DFT results

According to DFT-r2SCAN, the (11-20) surface of ZrSiC2 (space group R3m) (9.9 Å film) has a conduction band minimum below the vacuum level of 2.67 eV. At the DFT-PBEsol level, the (11$\bar{2}$0) face of CdZnSSe (space group R3m) (film thickness 6.1 Å) shows a conduction band minimum below the vacuum level of 3.96 eV. At the WC level, the (11$\bar{2}$0) face of BaPbSSe (space group R3m) (film thickness 9.0 Å) shows a conduction band minimum below the vacuum level of 1.86 eV. At the vdW-DF-cx level, the (010) surface of AgGaSeTe (space group Cc) (12.9 Å film) shows a conduction band minimum below the vacuum level of 4.04 eV. At the DFT-HSE06 level, a two-dimensional structure of HfZr$_2$SeS$_5$ shows a conduction band minimum below the vacuum level of 4.97 eV. According to DFT-PBEsol, the (100) face of tetragonal germanium dioxide (film thickness 4.4 Å) has a conduction band minimum below the vacuum level of 5.94 eV. At the DFT-r2SCAN level, the (100) surface of Sc3AlN4 (space group I4/mmm) (4.4 Å film) shows a conduction band minimum below the vacuum level of 2.25 eV. At the PW91 level, the (001) face of α-cristobalite silica (film thickness 5.3 Å) shows a conduction band minimum below the vacuum level of 4.85 eV. As measured, SiO2 (amorphous) has an electron affinity of 0.9 eV (298 K).